First-principles data

- HfTaPd<sub>6</sub> in P4/mmm: DFT-PBEsol formation energy -0.68 eV/atom
- Y<sub>2</sub>Ga<sub>3</sub>Ge in Pmm2: DFT-r2SCAN formation energy -0.76 eV/atom